Simulation summary

Ir(111) slab with a p(2×2) array of O adatoms in threefold fcc positions (¼ monolayer), surface Ir atom (bonded to 9 Ir; 1.3 Å below the surface's top heavy atom; one of 4 alike); RPBE ΔSCF on r2SCAN+rVV10 geometries; E_B(Ir 4f7/2) (E_F = 0, calibrated to one experimental line): 60.10 eV; iridium 4f7/2 core-electron binding energy shift (ΔCEBE) from the same level in the substrate: -0.71 eV